DFT results

Task: estimate the r²SCAN result for SrCaAg in I4mm, no. 107.
Answer: net magnetization 0.02 μB per atom

Task: estimate the r²SCAN result for Sr4SnP in P4/mmm, no. 123.
Answer: net magnetization 0.00 μB per atom

Task: estimate the r²SCAN result for SrLaGa in Cmcm, no. 63.
Answer: net magnetization 0.00 μB per atom

Q: What does r²SCAN give for Sr6Ge2N in P2_1/c, no. 14?
A: The net magnetization is 0.00 μB per atom.

Q: What does r²SCAN+rVV10 give for Tl3Y3USe8 in R-3m?
A: The net magnetization is 0.13 μB per atom.

Task: estimate the r²SCAN+rVV10 result for Np(HPO3)2 in P-3m1, no. 164.
Answer: net magnetization 0.27 μB per atom

Q: What does r²SCAN give for BaSr4Ca2 in C2/m, no. 12?
A: The net magnetization is 0.00 μB per atom.

Task: estimate the r²SCAN+rVV10 result for YNb6Cl18 in R-3, no. 148.
Answer: net magnetization 0.00 μB per atom

Q: What does r²SCAN+rVV10 give for Ba6IrS2I3 in C2/m?
A: The net magnetization is 0.00 μB per atom.

Q: What does r²SCAN give for YbMgNi4 in F-43m, no. 216?
A: The net magnetization is 0.25 μB per atom.

Task: estimate the r²SCAN result for Ti4VZn5 in Pmmm, no. 47.
Answer: net magnetization 0.00 μB per atom

Task: estimate the r²SCAN result for CoPdTe6 in P-1, no. 2.
Answer: net magnetization 0.00 μB per atom

Q: What does r²SCAN+rVV10 give for CaAg2NpBr8 in P2/m, no. 10?
A: The net magnetization is 0.00 μB per atom.

Q: What does vdW-DF3-opt2 give for Y2C electride in R-3m?
A: The net magnetization is 0.11 μB per atom.

Task: estimate the r²SCAN+rVV10 result for K8Br4Cl3 in C2/m, no. 12.
Answer: net magnetization 0.00 μB per atom

Q: What does r²SCAN give for Ca6V2N6H in R-3, no. 148?
A: The net magnetization is 0.00 μB per atom.

Q: What does r²SCAN+U+rVV10 give for TlTi2Cl8 in P-1, no. 2?
A: The net magnetization is 0.09 μB per atom.

Task: estimate the r²SCAN result for Ca2BiZrO6 in R3, no. 146.
Answer: net magnetization 0.00 μB per atom

Task: estimate the r²SCAN+rVV10 result for Ba3InN in P-1, no. 2.
Answer: net magnetization 0.00 μB per atom

Q: What does r²SCAN+rVV10 give for Ba2MgCu2 in R-3m, no. 166?
A: The net magnetization is 0.00 μB per atom.

Q: What does r²SCAN give for Ba8NiIn2 in C2/m, no. 12?
A: The net magnetization is 0.00 μB per atom.

Q: What does BEEF-vdW give for α-Li2IrO3 in C2/m?
A: The net magnetization is 0.00 μB per atom.

Q: What does r²SCAN+rVV10 give for Sr5BiP2 in I4/mcm, no. 140?
A: The net magnetization is 0.00 μB per atom.

Q: What does r²SCAN give for Y3ReC3 in Cmcm, no. 63?
A: The net magnetization is 0.00 μB per atom.